DFT results

rhombohedral intermetallic Au2Ag3 (space group R-3m, no. 166) / DFT (PBEsol) / density of states within about 0.2 eV of the Fermi energy 0.270 states/eV per atom
trigonal BaRhTeO6 (space group P312, no. 149) / optPBE-vdW (remark: doubtful: the average over energy may be far from the value at the Fermi level itself, and can even change the other way) / density of states within about 0.2 eV of the Fermi energy 0.571 states/eV per atom
orthorhombic Ge3Pb5 (space group Fmm2, no. 42) / vdW-DF3-opt1 / density of states within about 0.2 eV of the Fermi energy 0.263 states/eV per atom
tetragonal bismuth ruthenium iron oxide Bi2RuFeO6 (space group P4/mmm, no. 123) / mBEEF / density of states within about 0.2 eV of the Fermi energy 0.234 states/eV per atom / spin polarization ratio near the Fermi energy -72.83 % / maximum atom-resolved spin moment 4.040 μB
monoclinic intermetallic Ni3AgSn2Bi (space group Cm, no. 8) / optPBE-vdW / density of states within about 0.2 eV of the Fermi energy 0.534 states/eV per atom
tetragonal intermetallic Pt3Ag5 (space group P4/mmm, no. 123) / DFT-LDA (remark: doubtful) / density of states within about 0.2 eV of the Fermi energy 0.690 states/eV per atom
tetragonal intermetallic Co5AlCu (space group I4mm, no. 107) / HSE06 hybrid DFT / density of states within about 0.2 eV of the Fermi energy 0.357 states/eV per atom / spin polarization ratio near the Fermi energy -42.92 % / maximum atom-resolved spin moment 2.003 μB
trigonal molybdenum tin oxide MoSnO2 (space group P3m1, no. 156) / r²SCAN+rVV10 / density of states within about 0.2 eV of the Fermi energy 0.427 states/eV per atom / mean carrier speed at the Fermi energy 6.048 10⁵ m/s